Simulation summary

LAK on r2SCAN geometries predicts that an O atom (bonded to 1 In and 2 Zn; 3.52 Å from the defect) at interstitial H (charge -1; as a hydroxyl; nearest metals Zn at 2.4 Å, Zn at 2.5 Å, Zn at 2.7 Å, In at 3.2 Å and Ga at 3.3 Å) in amorphous InGaZnO4 of low density (5.53 g/cm³) (remark: such values missed their lab check; a learned potential made the glass; it may ionize in a larger cell; metals trap two of the electrons, and in HSE06 such forms are almost never as stable as charge +1; includes a lasting rearrangement of the glass) has an electric quadrupole coupling constant C_Q of the O-17 nucleus of 5.17 MHz.